L12 Fe3Pt (Pm-3m), (111) surface, 10.6 Å film by GGA-PBE -> mean density of states in a window of roughly ±0.2 eV centred on E<sub>F</sub> 1.230 states/eV per atom, electron spin polarization in an energy window around E<sub>F</sub> -52.45 %, max. atomic spin moment m<sub>s</sub> 2.776 Bohr magnetons
ordered Cs<sub>1.5</sub>K<sub>0.5</sub>PbO<sub>3</sub> (Pm) by SevenNet-0 (machine-learned potential) -> maximum zone-centre vibrational frequency of the computational cell 538.6 cm^-1
L21 AlFe<sub>2</sub>Nb, (110)-oriented surface, 4.2 Å thick by r²SCAN (remark: doubtful: it includes the strain energy of another functional's geometry) -> surface formation energy 2.85 J/m²
ordered Ga<sub>0.5</sub>Al<sub>0.5</sub>P<sub>0.75</sub>As<sub>0.25</sub> (Pm), neutral point defect Al<sub>Ga</sub> (site 4 of 4), 32-atom supercell, referenced to the pure elements by PET-OMAD-S (machine-learned potential) -> energy of formation -0.26 eV
Co2PtPdSi4 (Pm), neutral Pt-on-Co antisite (next to 2 Co, 2 Pd and 6 Si), 32-atom cell, from the pure elements by GGA-PBE (remark: doubtful: it includes the strain energy of another functional's geometry) -> energy of formation -0.06 eV
ZrHf<sub>2</sub>S<sub>2</sub>Se<sub>4</sub> (P3m1) by PET-OMat-S+D3(BJ) (machine-learned potential) -> C44 15.79 GPa, Poisson's ratio ν<sub>H</sub> in the Hill approximation 0.221
Al6As4SbP (Cm), (010) surface, 18.4 Å film by GGA-PBE -> surface formation energy 0.72 J/m²
TiSi (Cmmm), (010)-oriented surface, 4.2 Å thick by GGA-PBE -> surface formation energy 1.04 J/m²
ordered InSe<sub>0.5</sub>S<sub>0.5</sub> (P-6m2), point defect Ge<sub>In</sub> (next to 1 In and 3 Se), on 1 of 16 sublattice sites by PBE+D3(BJ) -> length of lattice vector a 3.941 angstrom, unit-cell edge length c 16.45 angstrom, mean dopant–neighbour distance over the 4 closest atoms 2.595 angstrom, change in average atomic volume -0.469 %
AlB2-type CrB<sub>2</sub>, (11-20)-oriented surface, 4.4 Å thick by r²SCAN -> net spin moment 0.29 μB per atom
In2AlP2As (Imm2), neutral As vacancy, 30-atom cell by GGA-PBE (remark: doubtful) -> net μ<sub>spin</sub> per cell 0.333 Bohr magnetons, max. atomic spin moment m<sub>s</sub> 0.033 Bohr magnetons
PbGe (F-43m), neutral point defect V<sub>Ge</sub>, 32-atom cell, Pb-rich growth conditions by vdW-DF-C09 (remark: doubtful: it includes the strain energy of another functional's geometry) -> energy of formation 1.32 eV
Zr3CN (R32), neutral O interstitial, 30-atom cell, from the pure elements by GGA-PBEsol -> energy of formation -5.83 eV
ZrHf<sub>2</sub>Se<sub>4</sub>Te<sub>2</sub> (C2/m), freestanding sheet, number of layers: 1 by vdW-DF-cx (remark: doubtful: it includes the strain energy of another functional's geometry) -> formation enthalpy -1.12 eV/atom
tetragonal PdBi<sub>2</sub>, neutral point defect Bi<sub>Pd</sub>, 27 atoms per supercell by r2SCAN+D3(BJ) -> mean density of states in a window of roughly ±0.4 eV centred on E<sub>F</sub> 0.407 states/eV per atom
ordered Ge<sub>0.5</sub>Si<sub>0.5</sub>SSe (P1) by GGA-PBE -> length of lattice vector a 5.757 angstrom, length of lattice vector b 5.998 angstrom, unit-cell edge length c 6.188 angstrom